Computed values

DFT-r2SCAN run on C₃₆H₃₀S₆ in P-1, triclinic (remark: doubtful: it includes the strain energy of another functional's geometry) finished: energy of formation = 0.0 eV/atom
PET-OMAD-S (machine-learned potential) run on Cd3STe2 in P3m1 finished: energy of formation = -0.4 eV/atom
r2SCAN+D3(BJ) run on WSeS in C2/m, C2/m order with 65% unlike pairs finished: energy of formation = -0.8 eV/atom
AM05 run on Lu6Se5 in C2/m (remark: doubtful: it includes the strain energy of another functional's geometry) finished: energy of formation = -1.4 eV/atom
DFT-r2SCAN run on ordered Cd₀.₂₅Zn₀.₇₅O in R-3m, rhombohedral finished: energy of formation = -1.5 eV/atom
DFT-r2SCAN run on MgTaRuCu in P4₂22, tetragonal finished: energy of formation = -0.1 eV/atom
DFT-r2SCAN run on Pb₂AlTaO₆ in P4/mmm, tetragonal finished: energy of formation = -2.5 eV/atom
DFT-PBEsol run on Ti₅N₄ in I4/m, tetragonal finished: energy of formation = -1.8 eV/atom
DFT-PBEsol run on Sn₂AsTeSe₃ in C2, monoclinic finished: energy of formation = -0.2 eV/atom
PET-OMat-S (machine-learned potential) run on Fe₉Al₂Pt in P-3m1, trigonal finished: energy of formation = -0.1 eV/atom
PET-OMat-S (machine-learned potential) run on Pt₃SiGe₄ in Pm, monoclinic finished: energy of formation = -0.3 eV/atom
SevenNet-0 (machine-learned potential) run on Pb₂SnZnTe₄ in R-3m, rhombohedral finished: energy of formation = -0.3 eV/atom
rVV10 run on ordered Ta₀.₅Nb₀.₅S₂ in R3m, rhombohedral finished: energy of formation = -1.2 eV/atom
DFT-r2SCAN run on Mo₄Ru₃Co in I4/mmm, tetragonal finished: energy of formation = 0.1 eV/atom
r2SCAN+D3(BJ) run on In3GaTe2Se2 in R3m finished: energy of formation = -0.5 eV/atom
DFT-PBEsol run on rutile-type silicon dioxide finished: energy of formation = -2.7 eV/atom; vs measured: formation enthalpy -874.4 kJ/mol (stishovite, 298 K)
DFT-r2SCAN run on CrNi₃Se₂S₂ in Cmm2, orthorhombic finished: energy of formation = -0.5 eV/atom
SevenNet-l3i5 (machine-learned potential) run on VNi₅ in F-43m, cubic finished: energy of formation = 0.0 eV/atom
DFT-PBEsol run on LuCu2Al3 in P6/mmm finished: energy of formation = -0.4 eV/atom
r2SCAN+rVV10 run on Ti2Ir2Co2ZnAl in P-4m2 finished: energy of formation = -0.7 eV/atom
DFT-r2SCAN run on Nb3Cr3Ge2 in R32 (remark: doubtful: it includes the strain energy of another functional's geometry) finished: energy of formation = -0.1 eV/atom
BEEF-vdW run on CaCrBr₆ in R-3, rhombohedral finished: energy of formation = -1.3 eV/atom
PET-OMat-S (machine-learned potential) run on InAl₃Se₂Te₄ in Imm2, orthorhombic finished: energy of formation = -0.2 eV/atom
SevenNet-0 (machine-learned potential) run on ScAgSe₂ in R-3m, rhombohedral finished: energy of formation = -1.1 eV/atom
revTPSS run on MgZrCu₄ in F-43m, cubic finished: energy of formation = -0.1 eV/atom
DFT-HSE06 run on CoRuNiSi₆ in P3m1, trigonal (remark: doubtful: it includes the strain energy of another functional's geometry) finished: energy of formation = -0.4 eV/atom
DFT (LDA) run on SnMoS2Se2 in C2/m (remark: doubtful: it includes the strain energy of another functional's geometry) finished: energy of formation = -0.4 eV/atom
DFT (LDA) run on Pb₂GeO₄ (lead orthogermanate) in I4/mmm, tetragonal (remark: doubtful: it includes the strain energy of another functional's geometry) finished: energy of formation = -1.6 eV/atom
DFT-PBEsol run on Th₄N₂As₂SO in C222, orthorhombic finished: energy of formation = -1.8 eV/atom
rev-vdW-DF2 run on Ge₂Bi₂S₅ in P-3m1, trigonal finished: energy of formation = -0.4 eV/atom
rVV10 run on PtV₂S₂Se₄ in C2/m, monoclinic finished: energy of formation = -0.6 eV/atom
DFT-r2SCAN run on LuLiSSe in C2/m, monoclinic finished: energy of formation = -2.0 eV/atom